Cl_O in a-InGaZnO4 by HSE06 (remark: a learned potential made the glass; not checked against measurements) → site-to-site spread (1σ) in the reaction energy of filling V_O from ½Cl2 (empty q = 0, filled q = +1, E_F at the CBM) 0.65 eV
amorphous In-Ga oxide (In:Ga = 1:5), O atom (bonded to 1 In and 2 Ga; 3.53 Å from the defect) at interstitial H (charge -1; as a hydroxyl; nearest metals Ga at 2.2 Å, In at 2.6 Å, Ga at 2.8 Å, Ga at 2.8 Å and Ga at 3.1 Å) by HSE06 on r2SCAN geometries (remark: such values missed their lab check; a learned potential made the glass; metals trap two of the electrons, and in HSE06 such forms are almost never as stable as charge +1; includes a lasting rearrangement of the glass; the sign means little, as η is near 1) → C_Q (e²qQ/h) of ¹⁷O -2.67 MHz
MgZnO2 (Pmc21) with Sb replacing 12.5% of the Mg atoms, i.e. 2.6×10²¹ Sb atoms per cm³, ordered alloy, periodic array of neutral dopants, at the undoped r2SCAN lattice, site symmetry m, no spin-orbit coupling by HSE06 on r2SCAN geometries (remark: not checked against measurements; the host is distorted throughout the cell; another form is close in energy, and other methods may prefer it) → calculated average minority-spin in-gap impurity band energy relative to the VBM 1.09 eV, calculated E_bottom(in-gap impurity band, minority spin) − E_VBM 0.80 eV, calculated energy above E_v of the top of the minority-spin impurity band in the band gap 1.16 eV, degree of filling of the minority-spin dopant band in the forbidden gap 100 %, dopant (Sb) contribution to the spin-minority defect band in the gap 28 %, percentage of the dopant-induced minority-spin band in the gap residing on the atoms next to antimony 56 %
niobium nitride (Fm-3m, cubic), in compression along [111], other stresses relaxed by r²SCAN (remark: in r2SCAN the structure is unstable, or nearly so, even before it's strained) → volumetric strain (expansion positive) under 20% compressive strain -4.1 %